{"compound": "NbNiPt", "space_group": "Pmmm", "system": "1 + 1 superlattice", "method": "r2SCAN", "density [g/cm³]": 13.30, "mean distance to the nearest neighbour [Å]": 2.670, "lattice constant a [Å]": 2.785, "lattice constant b [Å]": 3.741, "lattice constant c [Å]": 8.310, "mean distance from Pt to its 12 nearest neighbours [Å]": 2.755}